Crystal; Space group; Case; Functional; Remark; Lattice thermal conductivity at 300 K (1e17 defects/cm³) [W/(m K)]; Lattice thermal conductivity at 300 K (1e18 defects/cm³) [W/(m K)]; Lattice thermal conductivity at 300 K (1e19 defects/cm³) [W/(m K)]; Lattice thermal conductivity at 300 K (1e20 defects/cm³) [W/(m K)]
4H-SiC; P63mc; Li on C's site, 4H polytype, quasi-cubic (k) C site, charge +1, Li relaxed off the site, like an interstitial beside a vacancy, no free-carrier scattering, averaged over directions; HSE06 (partly with r²SCAN force constants) + T-matrix and Boltzmann transport; "the same calculation in r2SCAN missed its lab check on dopants that give free carriers; the defect's scattering is probably a little low; from a small supercell, whose images affect the defect strongly"; 468; 444; 328; 152